DFT results

[r²SCAN+U] CuMn₂CrO₆ (space group P1, No. 1): Cu local moment = -0.63 μ_B, Cr local moment = 2.30 μ_B
[r2SCAN] Zr3NiPtAuZn3 (space group P-6): stiffness matrix element C11 = 229 GPa, stiffness matrix element C12 = 104 GPa, stiffness matrix element C13 = 123 GPa, stiffness matrix element C33 = 173 GPa, stiffness matrix element C44 = 73.0 GPa
[r2SCAN] TaCoB₂ (space group Pnma, No. 62): mean Bader charge on tantalum atoms = 1.64 e, mean Bader charge on cobalt atoms = -0.18 e, mean Bader charge on boron atoms = -0.73 e
[r²SCAN+U] NiNb2O6 (space group P42/mnm): nickel 3d occupation number per atom = 8.2, barycentre of the filled part of the Ni 3d band referenced to the valence band edge Ev = -2.45 eV, niobium 4d occupation number per atom = 2.4, barycentre of the filled part of the Nb 4d band referenced to the valence band edge Ev = -4.04 eV, oxygen 2p occupation number per atom = 4.9, barycentre of the filled part of the O 2p band referenced to the valence band edge Ev = -2.70 eV
[r²SCAN+rVV10] K₃GdAt₆ (space group C2, No. 5): net spin moment = 0.70 Bohr magnetons per atom
[r2SCAN] PdPt3In4 (space group R3): unscreened intraband plasma energy = 4.21 eV, lowest unscreened intraband plasma energy over electric-field directions = 4.05 eV, lowest plasmon energy = 11.64 eV, localised surface plasmon Q factor (−ε1/ε2) for 633 nm light = 0.24, solar absorptance at zero transmittance = 39 %, daylight transmittance of a 10 nm film = 21 %
[r2SCAN] Ta₂CuAu (space group P4mm, No. 99): hyperbolic bandwidth = 0.00 eV, mean ε2 over 800–2500 nm (interband only, no Drude term) = 28
[r²SCAN+rVV10] Rb₃NpPu₂S₆ (space group C2/m, No. 12): fully spin-polarised energy range at the top of the valence band = 2.01 eV, CBM offset between the two spin channels = 0.85 eV
[r²SCAN+rVV10] ZrSnSe3S (space group Pmn21): sulfur 3p occupation number per atom = 4.6, barycentre of the filled part of the S 3p band referenced to the Fermi energy = -2.59 eV
[r2SCAN] BaAuGa₂Ge (space group I4̄m2, No. 119): principal EFG component Vzz at the Ba site = 0.18 ×10²¹ V/m², EFG asymmetry (Ba) = 0.00, unsigned quadrupole coupling constant (QCC) of Ba = 1.03 MHz, highest-frequency Ba NQR line = 0.515 MHz, principal EFG component Vzz at the Ga site = 2.31 ×10²¹ V/m², EFG asymmetry (Ga) = 0.96
[r2SCAN] Ag₆Cu₆Sb₄SeS₁₂ (space group I4̄3m, No. 217): Cu-site μ_spin magnitude (incl. SOC) = 0.17 μ_B, total spin moment (SOC included) = 1.93 μB per formula unit
[r2SCAN] Ti₃Au₅ (space group P4/mmm, No. 123): ΔHf = -0.46 eV/atom